Simulation summary

| Formula | Symmetry | Case | Theory | Remark | Result |
|---|---|---|---|---|---|
| orthorhombic W2TiZrSi8 | C222 | neutral Zr on the W site, calculated in a cell of 24 atoms | DFT-PBEsol | - | density of states within about 0.4 eV of the Fermi energy 0.323 states/eV per atom |
| InTeS | Cmcm | Bi substituting for Te, 1 in 12 | DFT-HSE06 | - | energy of substitution 0.36 eV |
| orthorhombic YTaO4 (yttrium tantalate) | Pmn21 | (110) face, film thickness 9.7 Å | SevenNet-l3i5 (machine-learned potential) | doubtful: the cells may differ in a second way, such as a distortion that only some of them made, so their differences needn't come from the stated change | surface energy γ 0.69 J/m² |
| cubic Cu7SrO12 | Im-3 | neutral Cu vacancy (4-fold site), calculated in a cell of 40 atoms | r2SCAN+D3(BJ) | - | density of states within about 0.4 eV of the Fermi energy 0.530 states/eV per atom |
| Pt2CuGa | I4/mmm | neutral Ga-on-Cu antisite, 32-atom cell | TM | - | density of states within about 0.4 eV of the Fermi energy 0.251 states/eV per atom |
| monoclinic Al4GaInSb6 | Pm | - | vdW-DF3-opt1 | - | computed largest Eg near the Fermi energy 0.526 eV; computed HOMO-LUMO energy gap ΔEHL 0.526 eV |
| KNaTl2O2 | Cm | - | r2SCAN+D3(BJ)-ATM | - | hole effective mass mh* harmonically averaged over directions 1.451 m_0 |
| cubic Ni3W | Pm-3n | Pt incorporated on the Ni sublattice, dopant: Pt, 4.17% | AM05 | - | density of states within about 0.4 eV of the Fermi energy 0.423 states/eV per atom |
| Mg2MnCl6 | C2/m | sheet, 1 layer | HISS | - | electron affinity 2.51 eV |
| trigonal RbGeSbBr6 | P312 | neutral Br vacancy, calculated in a cell of 27 atoms | DFT-PBEsol | - | maximum displacement of a host atom from its unrelaxed position 1.067 angstrom |
| tetragonal Ga3IrCa | I4mm | (100) face, film thickness 4.2 Å | DFT-r2SCAN | - | density of states within about 0.2 eV of the Fermi energy 0.595 states/eV per atom |
| tetragonal AlInAu2Te4 | I-42m | - | DFT-r2SCAN | - | stiffness matrix element C44 22.98 GPa; Poisson's ratio (Voigt–Reuss–Hill average) 0.354; longitudinal acoustic velocity (polycrystalline average) 3.293 km s⁻¹; S-wave velocity of the polycrystalline material 1.567 km s⁻¹; θD^el 165.8 K |